Calculated properties

compound & symmetry & system & functional & remark & result & experimental value \\
\hline
In$_2$PBi & I$\bar{4}$2d, #122 & neutral V$_{\mathrm{In}}$, 32-atom supercell, elemental reference states & DFT-HSE06 & doubtful: it includes the strain energy of another functional's geometry & formation enthalpy 2.96 eV & - \\
Ge$_3$Si$_2$C & I$\bar{4}$m2, #119 & neutral V$_{\mathrm{Si}}$, supercell of 54 atoms & DFT (LDA) & - & density of states N(E) averaged over approximately E$_F$ ± 0.4 eV 0.107 states/eV per atom & - \\
LiPoO$_2$Br & P2$_1$/m, #11 & - & DFT-PBEsol & - & calculated energy band gap 3.26 eV & - \\
Hf2AuSi2 & P4/mbm & - & DFT (LDA) & doubtful: it includes the strain energy of another functional's geometry & heat of formation -0.72 eV per atom & - \\
Mg$_3$Au$_2$Zn$_4$ & C2/m, #12 & Hg$_{\mathrm{Zn}}$ (next to 2 Au, 6 Mg and 2 Zn), 1/16 substitution & DFT-r2SCAN & - & density of states N(E) averaged over approximately E$_F$ ± 0.4 eV 0.300 states/eV per atom & - \\
CrV$_2$MoN$_4$ & P3m1, #156 & (11$\bar{2}$0) surface plane, 6.8 Å thick layer & DFT (LDA) & - & electron work function 4.42 eV & - \\
Pt4Ag & R-3m & (10-11) surface, 9.5 Å film & optPBE-vdW & - & electron work function 5.52 eV & - \\
CaHf$_2$Ir$_2$ & Fmmm, #69 & - & DFT (LDA) & - & calculated energy band gap 0.00 eV & - \\
ZrTe3 & P21/m & sheet, 2 layers & SCAN+rVV10 & - & calculated energy band gap 0.00 eV & bulk ZrTe3 (monoclinic, P21/m): band gap = 0 eV (a metal, no gap) \\
Sr$_6$Pt$_2$Au & P$\bar{3}$1m, #162 & (11$\bar{2}$0) surface plane, 11.1 Å thick layer & DFT-PBEsol & - & electron work function 2.64 eV & - \\
Ti$_2$ZrCoRh$_2$ & I4mm, #107 & - & HSE12 & - & calculated energy band gap 0.00 eV & - \\
CaIn2PbCl6 & R3 & neutral In interstitial, 30-atom cell & DFT-HSE06 & - & calculated occupied-unoccupied gap 0.664 eV; net μ$_{spin}$ per cell 0.997 Bohr magnetons; maximum atom-resolved spin moment 0.184 Bohr magnetons & - \\
ordered SrSe$_{0.25}$Te$_{0.75}$ & Cmmm, #65 & - & AM05 & - & heat of formation -1.90 eV per atom & - \\
Ag$_3$In & P6$_3$/mmc, #194 & Sn$_{\mathrm{In}}$, 1/6 substitution & DFT-r2SCAN & - & cell length a 5.955 Å; lattice parameter c 4.800 Å; average distance from the dopant site to its 12 nearest neighbors 2.984 Å; ΔV/V (per-atom volumes) 0.505 % & - \\
rock-salt CdS & Fm-3m & Sr substituting for Cd, 1 in 16 & DFT-PBEsol & - & cell length a 5.434 Å; average distance from the dopant site to its 6 nearest neighbors 2.850 Å; ΔV/V (per-atom volumes) 2.075 % & - \\
Na$_2$SnBr$_4$ & Cmmm, #65 & neutral V$_{\mathrm{Br}}$ (4-fold site), supercell of 28 atoms & optB86b-vdW & - & net μ$_{spin}$ per cell 1 Bohr magnetons; maximum atom-resolved spin moment 0.224 Bohr magnetons & - \\
HfVS2Se2 & - & neutral S vacancy (next to 1 Hf and 2 V) in a sheet, 36-atom cell & DFT-PBEsol & doubtful & electron work function 5.37 eV & - \\
ZrAg5 & C2/m & - & MACE-MPA-0 (machine-learned potential) & - & min. optical phonon freq. at Γ (imag. as negative) 61.20 cm^-1 & - \\
double perovskite Ba$_2$MoNiO$_6$ & - & neutral Mo$_{\mathrm{Ni}}$, 40-atom supercell, elemental reference states & DFT-r2SCAN & not the ground state & formation enthalpy -1.08 eV & - \\
SbSeI & Pnma, #62 & Te$_{\mathrm{I}}$, 12.5% Te substitution & DFT (LDA) & doubtful: the moment doesn't fit the electron count, so bands are partly filled on this k-mesh & net μ$_{spin}$ per cell 0.872 Bohr magnetons; maximum atom-resolved spin moment 0.464 Bohr magnetons & - \\
ordered Mg$_{0.625}$Zn$_{0.375}$ & C2/m, #12 & Au$_{\mathrm{Zn}}$ (next to 8 Mg and 4 Zn), 1/12 substitution & TM & doubtful & density of states N(E) averaged over approximately E$_F$ ± 0.4 eV 0.317 states/eV per atom & - \\
rock-salt TiN & Fm$\bar{3}$m, #225 & Ni$_{\mathrm{Ti}}$, 1/16 substitution & DFT-r2SCAN & - & cell length a 4.229 Å; average distance from the dopant site to its 6 nearest neighbors 2.123 Å; ΔV/V (per-atom volumes) -0.224 % & - \\
HfZrFe$_2$Cu & Cc, #9 & - & r2SCAN+rVV10 & - & heat of formation 0.12 eV per atom & - \\
Nb8RhCo2Sb4 & I-42m & neutral Co vacancy, 30-atom cell, from the pure elements & DFT-HSE06 & doubtful: it includes the strain energy of another functional's geometry & formation enthalpy 1.92 eV & - \\